Simulation summary

- one bismuth atom on free-standing graphene with a six-atom hole (one ring) whose 6 rim atoms each carry one fluorine atom: HSE06+rVV10 on r²SCAN+rVV10 geometries (remark: the same calculation in r2SCAN+rVV10 missed its lab check; the highest hop lies on one face, not in the crossing) E_TS − E_free atom for penetration through the sheet 1.45 eV, transition-state energy for passing through the sheet, relative to an adatom on the pristine sheet 1.65 eV
- gaseous InH3(OMe2), name: (dimethyl ether)trihydridoindium: CCSD(T)//ωB97X-D3(BJ) (remark: not checked against measurements) vertical ionisation energy (VIE) 9.72 eV, adiabatic electron affinity for forming the anion as weakly bound fragments 0.15 eV, VDE of the anion (dissociated into weakly bound fragments) 1.35 eV
- HfZrO4 in P21, Ge on Zr's site, an ordered alloy: r²SCAN with HSE06 band edges (remark: the carriers may be the host's own; a charge may not be stable) highest thermodynamically stable charge state 2 e
- copper in Fm-3m, (111) cleavage through a layer of substitutional P on Cu sites, 4.52 P atoms/nm² (1 per 4 primitive surface cells), charge-neutral supercell, cleaved between atomic layers 2.06 Å apart: PBEsol on rescaled r²SCAN geometries (remark: not checked against measurements) change in unrelaxed cleavage energy per P atom with respect to the pristine crystal -0.83 eV, maximum traction under rigid separation (estimated at the r2SCAN peak-traction opening) 20.2 GPa, relative change in peak traction compared with the pure crystal, estimated at the r2SCAN peak opening -14.9 %
- amorphous In-Ga-Zn oxide (In:Ga:Zn = 3:2:1), In atom (neighbours O at 2.09, 2.18, 2.22, 2.22, 2.22 and 2.41 Å; nearest metal Ga at 3.26 Å; 6.27 Å from the defect) at an O vacancy holding one H (charge 0; as H on metal; the missing O was bonded to 1 In, 1 Ga and 1 Zn; nearest metals Zn at 1.9 Å, Ga at 1.9 Å, In at 2.2 Å, Ga at 3.3 Å and Ga at 3.8 Å): r2SCAN (remark: a learned potential made the glass; this form is never the stable one in HSE06) s-orbital spin population in the atom's PAW sphere 0.004 electrons, p-orbital spin population in the atom's PAW sphere 0.002 electrons, net spin of d character in the atom's projector augmented-wave sphere 0.001 electrons
- dimerized (100) surface of Si₀.₅Ge₀.₅ with (2×1) periodicity and one hydrogen atom adsorbed on each dimer atom, C atom (in C2H6Ga; bonded to 3 H and Ga; one of 2 alike) of reacted GaMe3 (split into C2H6Ga (on Ge) and CH3 (on Si)), coverage 0.82 × 10¹⁴ cm⁻²: r²SCAN ΔSCF on r²SCAN+rVV10 geometries (remark: not checked against measurements; one random arrangement of the alloy; other products may be lower) C 1s core-level shift relative to C bonded to 3 H and Ga in gas-phase GaMe3 -0.92 eV, initial-state part of the C 1s shift (relative to C bonded to 3 H and Ga in gaseous GaMe3) 0.68 eV, final-state (screening) part of the C 1s shift (relative to C bonded to 3 H and Ga in gaseous GaMe3) -1.60 eV
- amorphous InGaZnO4, Ga atom (bonded to 4 O; 1.63 Å from the defect) at an O vacancy (charge 0; the missing O was bonded to 2 Ga and 1 Zn; nearest metals Ga at 1.6 Å, Zn at 1.6 Å, Ga at 1.7 Å, Zn at 3.1 Å and In at 3.3 Å): r2SCAN (remark: not checked against measurements; a learned potential made the glass; with the core hole its sign may differ) initial-state Ga 1s core-level shift (CLS) from the mean Ga binding energy in the defect-free film 0.61 eV, defect-induced initial-state shift in the Ga 1s binding energy of the same atom 0.30 eV
- arsenic selenide in C2/m, Cr_As center, Wyckoff letter i, multiplicity 4, bonded to 6 Se, mean bond length 2.68 Å: r²SCAN+rVV10 with HSE06 band edges (remark: a further charge may be stable; this method missed its lab check) stable dopant charge state q (the only one) 0.00 e
- the reaction HCHO* → HCO* + H* on Pt(111): harmonic transition-state theory on RPBE//rev-vdW-DF2 (remark: the reactant is unbound in this method, so this means little) log10 k_fwd (s⁻¹) at 200 °C 12.5, log10 k_fwd (s⁻¹) at 300 °C 12.6, log10 k_fwd (s⁻¹) at 400 °C 12.6
- gas-phase reaction SnCl3 → SnCl2 + Cl: ωB97M(2)//PBE0-D3(BJ) bond strength as the dissociation enthalpy at T = 298 K 176.7 kJ mol⁻¹
- an isolated pair of neutral N and Ba atoms, lowest electronic state found, the interaction energy over the bare nuclei's repulsion: scalar-relativistic r²SCAN (remark: not checked against measurements) Coulomb screening factor for atoms 0.5 Å apart 0.0694, Coulomb screening factor for atoms 0.6 Å apart 0.0475, Coulomb screening factor for atoms 0.7 Å apart 0.0337, Coulomb screening factor for atoms 0.8 Å apart 0.0242, Coulomb screening factor for atoms 0.9 Å apart 0.0170, Coulomb screening factor for atoms 1 Å apart 0.0114
- atomic F adsorbed on bare Si(100), with buckled dimers (p(2×2)), coverage 0.85 per nm²: rev-vdW-DF2//r²SCAN+rVV10 (remark: the same calculation in r2SCAN+rVV10 missed its lab check) ΔE_ads (negative means binding) -5.61 eV, adsorption energy with respect to 1/2 F₂(g) -4.43 eV
- α-gallium(III) oxide, P_O center, defects of charge -1 at 1×10²⁰ cm⁻³, no scattering by free electrons or holes, mean over crystal directions: r²SCAN + T-matrix and Boltzmann transport (remark: this method missed its lab check on dopants that give free carriers; the defect's scattering is probably a little low) lattice thermal conductivity at 300 K with defect scattering from force-constant changes only 12.7 W/(m K)
- amorphous In-Ga-Zn oxide (In:Ga:Zn = 4:2:3), Zn atom (bonded to 3 O and 1 H; to 4 O without the defect; 1.71 Å from the defect) at an O vacancy holding one H (charge +1; as H on metal; the missing O was bonded to 1 In, 1 Ga and 2 Zn; nearest metals Zn at 1.9 Å, Zn at 2.0 Å, Ga at 2.9 Å, Ga at 3.0 Å and In at 3.7 Å): HSE06 on r²SCAN geometries (remark: such values missed their lab check; a learned potential made the glass; includes a lasting rearrangement of the glass) ⁶⁷Zn NQCC (C_Q) 23.7 MHz
- a-Al₂O₃/a-InGa₃Zn₂O₈ interface with a nearby oxygen vacancy, layer: amorphous InGa₃Zn₂O₈, distance from interface 2: 2.8 Å, bonded atoms: 3 Ga + 1 Zn: r2SCAN (remark: one site in one model; a lower structure may be missing; the same calculation in HSE06 missed its lab check) U_eff = E(q+1) + E(q−1) − 2E(q) at q = +1 -1.30 eV
- clean ruthenium (0001) versus OH-terminated amorphous HfO₂ (6.7 OH/nm²), initial uptake of dichlorobis(cyclopentadienyl)hafnium after the inhibitor bis(dimethylamino)dimethylsilane (100 Pa; a full layer wherever it stays), precursor pressure of 10 Pa: transition-state theory on optB88-vdW//r²SCAN+rVV10 (no better than guessing on published processes) (remark: r2SCAN+rVV10 missed its lab check on sticking probabilities; first steps on ideal surfaces, not a film's selectivity; one patch of a glass that a learned potential made; the limits are for a further step that takes 1 s or no time; this approach missed its lab check on selectivity; uptake on HfO2 is rough; uptake on Ru(0001) is rough) lower limit of log10 of the uptake-rate ratio Ru(0001)/HfO₂ at 150 °C -0.6, lower limit of log10 of the uptake-rate ratio Ru(0001)/HfO₂ at 250 °C -1.1, lower limit of log10 of the uptake-rate ratio Ru(0001)/HfO₂ at 350 °C -1.4, orders of magnitude by which uptake on Ru(0001) is faster than on HfO₂ at 150 °C, upper limit 2.0, orders of magnitude by which uptake on Ru(0001) is faster than on HfO₂ at 250 °C, upper limit 0.9, orders of magnitude by which uptake on Ru(0001) is faster than on HfO₂ at 350 °C, upper limit 0.3